HSE run on NiPd5Ge4 in Pm, monoclinic, +1.5% uniaxial strain along [100] finished: mean atomic volume = 15 Å^3/atom
GGA-PBEsol run on Mn2Pt3Co4 in C2/m, monoclinic, -2.4% biaxial strain in the (001) plane finished: density of states within about 0.2 eV of the Fermi energy = 1.443 states/eV per atom, DOS spin polarization near E_F = -4.35 %, largest local spin magnetic moment μ_spin = 2.741 μ_B, E(ε) − E(0) = 10.69 meV per atom, mean in-plane stress σ_∥ (positive = tensile) = -5.950 GPa
WC run on GaFe6Si in P-6m2, hexagonal (remark: doubtful: it includes the strain energy of another functional's geometry) finished: ΔH_f = -0.2 eV/atom
PET-OMat-S (machine-learned potential) run on RuV2 in I4/mmm, tetragonal finished: mean atomic volume = 13 Å^3/atom
PET-OMat-S (machine-learned potential) run on Ni3CoCa8 in Pm, monoclinic finished: mean atomic volume = 29 Å^3/atom
rVV10 run on Nb2MoWS8 in Pmm2 (remark: without LO-TO splitting) finished: ω_max(Γ) = 397 cm-1
PBEsol+D3(BJ) run on ZnCa2O3 in P-3m1, trigonal finished: mean atomic volume = 12 Å^3/atom
r²SCAN run on Mo2TaTiO6 in R3, rhombohedral (remark: doubtful: a missing or small moment may come from starting with too little spin, or none) finished: density of states within about 0.2 eV of the Fermi energy = 0.719 states/eV per atom
PBEsol+DMFT run on GaPdCl6 in P-1, triclinic finished: maximum dynamically screened moment of a d shell in the paramagnetic state = 0.623 μ_B, instantaneous d-shell moment (maximum over sites) = 1.129 μ_B
LDA+U run on Fe2Cr3O8 in R3m finished: net spin moment = 0.6 μB per atom
GGA-PBEsol run on Zr2S3 in C2/m, monoclinic finished: density of states within about 0.2 eV of the Fermi energy = 0.445 states/eV per atom
r²SCAN run on BaGe2As2 in P42mc finished: calculated band gap E_g = 0.4 eV